* CaRuCuSi$_{2}$ (I$\bar{4}$m2), (100) slab, thickness t = 6.0 Å: DFT (LDA) vacuum work function 4.22 eV
* Ca$_{4}$AgCuN$_{2}$ (Amm2), (010) slab, thickness t = 7.0 Å: DFT (r2SCAN) (remark: doubtful) vacuum work function 3.22 eV
* InSbTe2 (P21/m), sheet, 1 layer: DFT (LDA) vacuum work function 4.32 eV
* MgAgSn (I4/mmm), (110) slab, thickness t = 9.0 Å: DFT (PBEsol) vacuum work function 4.03 eV
* HfZr3NbN5 (Imm2), (010) surface, 6.8 Å film: DFT (PBEsol) vacuum work function 2.43 eV
* FeIr$_{2}$Rh (Pmm2), (110) slab, thickness t = 8.7 Å: rev-vdW-DF2 (remark: not the ground state) vacuum work function 5.53 eV
* Ba$_{2}$SrMg (P4/mmm), (110) slab, thickness t = 18.3 Å: DFT (LDA) (remark: doubtful: the differences between the cells may be largely numerical noise or rounding) vacuum work function 2.70 eV
* Sc$_{2}$SnN (R$\bar{3}$m), (11$\bar{2}$0) slab, thickness t = 8.2 Å: DFT (PBEsol) vacuum work function 3.39 eV